Calculated properties

DFT (LDA) run on C20H12Cl2N4O4 (Cc, No. 9) finished: reciprocal of the direction-averaged inverse hole effective mass = 5.798 m_0
r2SCAN+D4 run on Bi2SbGaS6 (R3m, No. 160) finished: reciprocal of the direction-averaged inverse hole effective mass = 1.068 m_0
rVV10 run on C18H16O4S2 (P21/c, No. 14), at 2 gigapascals finished: reciprocal of the direction-averaged inverse hole effective mass = 2.859 m_0
SCAN run on KB2SbO6 (R-3, No. 148) (remark: doubtful) finished: reciprocal of the direction-averaged inverse hole effective mass = 3.102 m_0
DFT (r2SCAN) run on CaTiAs2O8 (P-3, No. 147) finished: reciprocal of the direction-averaged inverse hole effective mass = 2.819 m_0, median of the optical transition energies = 7.626 eV
DFT (PBEsol) run on ordered In0.5Al0.5Se (I-42d, No. 122), at 0.5 gigapascals finished: reciprocal of the direction-averaged inverse hole effective mass = 0.421 m_0
DFT (r2SCAN) run on La2Ni2O7 (Fd-3m, No. 227) finished: reciprocal of the direction-averaged inverse hole effective mass = 2.206 m_0, Hill shear modulus = 80.39 GPa, E_Hill = 209.6 GPa, C11 = 257.6 GPa, C12 = 137.6 GPa
AK13 run on ZnGeO3 ilmenite, [0001]–[1-100] shear strain: +2.25% (remark: doubtful) finished: reciprocal of the direction-averaged inverse hole effective mass = 2.332 m_0
DFT (PBEsol) run on Mg2Zn5STe6 (Cm, No. 8) finished: reciprocal of the direction-averaged inverse hole effective mass = 0.376 m_0
rVV10 run on C10H6B2F4N4 (C2/m, No. 12), at 6 gigapascals (remark: doubtful) finished: reciprocal of the direction-averaged inverse hole effective mass = 4.263 m_0
LAK run on Rb2TiWN4 (I-4), +1% biaxial strain in the (001) plane finished: reciprocal of the direction-averaged inverse hole effective mass = 0.719 m_0
DFT (r2SCAN) run on HgZrF6 (P-31c, No. 163) (remark: doubtful) finished: reciprocal of the direction-averaged inverse hole effective mass = 2.156 m_0
TPSS run on Li2BaNb2O7 (I4/mmm, No. 139) finished: reciprocal of the direction-averaged inverse hole effective mass = 1.565 m_0
rev-vdW-DF2 run on GeAsSe (Pnna, No. 52), biaxially strained by +2.25% in the (001) plane finished: reciprocal of the direction-averaged inverse hole effective mass = 0.743 m_0, E(ε) − E(0) = 6.003 meV/atom, average in-plane stress (σ_xx + σ_yy)/2 (tensile > 0) = 1.664 GPa
AK13 run on Sc6WO12 (R-3), at 3 GPa finished: reciprocal of the direction-averaged inverse hole effective mass = 1.394 m_0
BEEF-vdW run on HgI (I4/mmm, No. 139), at 2 gigapascals finished: reciprocal of the direction-averaged inverse hole effective mass = 0.513 m_0
DFT (PBEsol) run on LaLiCdAs2 (P3m1), +0.75% biaxial strain in the (0001) plane finished: reciprocal of the direction-averaged inverse hole effective mass = 0.230 m_0, E(ε) − E(0) = 0.889 meV/atom, average in-plane stress (σ_xx + σ_yy)/2 (tensile > 0) = 0.860 GPa
DFT (PBEsol) run on Fr2SnH6 (P-3m1, No. 164) finished: reciprocal of the direction-averaged inverse hole effective mass = 0.766 m_0, Hill shear modulus = 10.86 GPa, E_Hill = 26.97 GPa, C11 = 39.28 GPa, C12 = 13.45 GPa
rev-vdW-DF2 run on PbC2O4 (C2/c, No. 15), biaxially strained by -0.8% in the (010) plane finished: reciprocal of the direction-averaged inverse hole effective mass = 1.661 m_0, E(ε) − E(0) = 0.455 meV/atom, average in-plane stress (σ_xx + σ_yy)/2 (tensile > 0) = -0.497 GPa
DFT (PBEsol) run on SrCaFeN2 (C2/m), -2.25% uniaxial strain along [100] finished: reciprocal of the direction-averaged inverse hole effective mass = 0.922 m_0, highest spin magnetic moment among all atomic sites = 2.083 μ_B, E(ε) − E(0) = 1.151 meV/atom, uniaxial stress (+ tensile, − compressive) = -0.816 GPa
DFT (r2SCAN) run on Ag2B2SSe3 (C2, No. 5), C2-ordered, unlike-pair fraction 33% (remark: doubtful) finished: reciprocal of the direction-averaged inverse hole effective mass = 0.822 m_0
r2SCAN-L run on Sr2HfSnO6 (C2/m) (remark: doubtful) finished: reciprocal of the direction-averaged inverse hole effective mass = 2.106 m_0
MGGAC run on Cs3SO4H (P-43m, No. 215), lattice fixed to that of Cs3SO4F finished: reciprocal of the direction-averaged inverse hole effective mass = 0.650 m_0
DFT (LDA) run on C2Br3N (P21/c, No. 14), at 1.5 gigapascals (remark: doubtful) finished: reciprocal of the direction-averaged inverse hole effective mass = 2.649 m_0